With transition-state theory on HSE06-D3(BJ)//r2SCAN+rVV10 with a ωB97M-V cluster correction, we obtain for the reaction O-H* + SnI4 → O-SnI3* + HI (first ligand exchange) on SiO₂(101) (α-cristobalite, 4.9 single silanols/nm²) (1.63 nm² surface cell) (remark: r2SCAN+rVV10 missed its lab check on barriers) a log10 of the gas-surface reaction rate per available site (s⁻¹) at a reactant partial pressure of 1 Torr and 100 °C of -6.7, a log10 of the gas-surface reaction rate per available site (s⁻¹) at a reactant partial pressure of 1 Torr and 200 °C of -5.5, a log10 of the gas-surface reaction rate per available site (s⁻¹) at a reactant partial pressure of 1 Torr and 300 °C of -4.8, a log10 of the gas-surface reaction rate per available site (s⁻¹) at a reactant partial pressure of 1 Torr and 400 °C of -4.3, a common logarithm of the rate coefficient in s⁻¹ for reaction from the adsorbed state at T = 100 °C of -5.7 and a common logarithm of the rate coefficient in s⁻¹ for reaction from the adsorbed state at T = 200 °C of -2.1.
With RPBE//rev-vdW-DF2, we obtain for the reaction SiH3CH3* → CH3* + SiH3* on Ru/Si-terminated CsCl-type RuSi(110) precovered with 2.1 tmm per nm² (0.97 nm² cell, tmm: trimethylenemethane) (remark: it may split as it lands; the surface itself rearranges) a reaction barrier measured from the adsorbed reactant of 2.29 eV.
Calculations on O₂ on alpha-Al₂O₃(0001) bearing 5.1 singly coordinated OH and 5.1 bridging OH per nm² (molecular adsorption, coverage 0.73 nm⁻²) with HSE06-D3//r2SCAN+rVV10 (remark: not checked against measurements) yield an electronic adsorption energy ΔE_ads, exothermic negative of -0.08 eV.
With PBEsol ΔSCF on r2SCAN+rVV10 geometries, we obtain for a surface In atom (bonded to 5 O, and to O of the adsorbate; 1.0 Å below the adsorbate-free surface's top heavy atom; one of 2 alike) beside intact adsorbed acetylacetone (enol) on In₂O₃(111) (bixbyite, clean surface) (adsorption density 0.56 nm⁻²) (remark: its calibration, in a metal, may not carry over; at best metastable, as a reacted form is lower) a binding energy Eb of the indium 3d5/2 level with respect to the vacuum level of the surface without adsorbates (calibrated to one measured line) of 449.40 eV.
Calculations on a Ga atom (bonded to 1 O at 1.79 Å and 2 N at 1.84 to 1.85 Å; bonded to the added O; 0.9 Å into the GaN from the interface at the Ga face (0001) of GaN) at a Ga dangling bond (backed by three N) with added O (charge +1; 0.3 Å into the GaN from the interface at the Ga face (0001) of GaN) in a stack of SiO2 on the polar faces of GaN with PBEsol ΔSCF on HSE06 geometries (remark: atoms' shifts narrowly missed their lab check; one small model of the interface) yield a Ga 2p binding energy shift with respect to the same atom without the defect of 1.57 eV, an initial-state Ga 2p binding energy shift relative to the same atom in the defect-free structure of 1.46 eV and a screening part of the defect-induced Ga 2p core-level shift (same atom, with vs. without the defect) of 0.11 eV.
Calculations on atomic O on the Si-terminated hexagonal MoSi2(10-11) surface (1.4 O atoms/nm², most stable site) with rev-vdW-DF2 (remark: this method missed its lab check on pure metals) yield an energy change on adsorbing one oxygen atom from gaseous H₂O, leaving H₂ in the gas phase (negative if energy is released) of -1.06 eV.
Calculations on an O atom (bonded to 3 Ga at 1.84 to 1.98 Å) in amorphous In-Ga-Zn-O (In:Ga:Zn = 1:4:1) (pristine structure from quench run 3) with r2SCAN meta-GGA (remark: such values missed their lab check; a learned potential made the glass) yield an oxygen-17 quadrupolar coupling C_Q of 5.23 MHz and a quadrupole asymmetry parameter η of 0.61.
With HSE06 hybrid DFT, we obtain for interstitial Li near the interface of HfO2/SiO2 on Si(001) (model 2) (2.3 Å into the amorphous SiO2 from interface 3, the second interface of SiO2 with HfO2, bonded to 2 O at charge +1, Fermi level at the VBM of Si, against bcc Li) (remark: one site in one model; a hybrid's energy for a metal is a doubtful reference; not checked against measurements) a defect formation energy E_f for q = +1 of -2.18 eV.
Calculations on a C atom (bonded to O and Ru, and to 3 Mo of the surface; one of 2 alike) of intact adsorbed tricarbonyl(1,3-cyclohexadiene)ruthenium on Mo(110), with half a layer of O in threefold hollows (2×1) (coverage 0.89 per nm²) with RPBE ΔSCF on r2SCAN+rVV10 geometries (remark: not checked against measurements; a bond of the surface opens) yield a core-level C 1s binding-energy shift (relative to C bonded to O and Ru in gaseous Ru(chd)(CO)3, after adding the adsorbate-free surface's work function) of -3.11 eV.
Calculations on Al(CH₃) adsorbed on the η2-phase CuAl (001) surface, Al/Cu-terminated, in the b < c < a cell setting (1.23 nm² surface supercell) with rev-vdW-DF2 (remark: not checked against measurements; lies above a mixture of thinner and denser layers in rev-vdW-DF2) yield an average formation energy per adsorbate at a coverage of 4.1 nm⁻², relative to bulk Al and gas-phase CH₄ and H₂ of 0.03 eV.
Calculations on gaseous Mn(SiH3)(CO)5 (name: pentacarbonyl(silyl)manganese) with ωB97X-D3(BJ) yield a Mn–Si separation of 2.391 Å, a minimum center–ligand bond length r(Mn–C) of 1.837 Å, a largest Mn–C separation between centre and ligand of 1.849 Å, a minimum bond angle θ(C–Mn–C) of 89 degrees, a maximum C–Mn–C valence angle of 168 degrees and a smallest angle between Mn–C and Mn–Si bonds at the same Mn atom of 83 degrees.
With HSE06 hybrid DFT, we obtain for an As dangling bond (backed by two Ga and one In) with added OH near the interface of Al2O3 on In0.5Ga0.5As(110) (interface 2: lower (110) face of In₀.₅Ga₀.₅As abutting Al₂O₃, 1.0 Å into In₀.₅Ga₀.₅As) (remark: one site in one model; one charge is only metastable; a lower structure may be missing; the passivant also bonds to other atoms; this method missed its lab check) an Et − Ev (0/-1), In₀.₅Ga₀.₅As of 1.33 eV, an Et − Ev (0/-2), In₀.₅Ga₀.₅As of 1.25 eV and an Et − Ev (-1/-2), In₀.₅Ga₀.₅As of 1.18 eV.